HSE06 with spin-orbit coupling run on Sb2S in R-3m finished: SOC-induced band gap narrowing (HSE06) = 0.00 eV, HSE06 band gap without SOC = 0.00 eV
HSE06 with spin-orbit coupling run on Sb2Po in P-3m1 finished: SOC-induced band gap narrowing (HSE06) = 0.00 eV, HSE06 band gap without SOC = 0.00 eV
HSE06 with spin-orbit coupling run on rhombohedral BiCdTe in R-3m finished: SOC-induced band gap narrowing (HSE06) = 0.00 eV, HSE06 band gap without SOC = 0.00 eV